Formula & Symmetry & System & Theory & Result \\
\hline
monoclinic SnSi5C6 & Cm & biaxial ε_∥ = -1.2%, (001) plane & GFN1-xTB (tight binding) & volume per atom 11.4 Å3/atom \\
rhombohedral ordered GeS0.5Se0.5 & R-3m & - & PBE & G_VRH 45.92 GPa; Young's modulus (Voigt–Reuss–Hill average) 110.0 GPa; elastic constant C11 118.2 GPa; elastic constant C12 25.31 GPa; elastic constant C13 38.95 GPa; elastic constant C33 103.7 GPa \\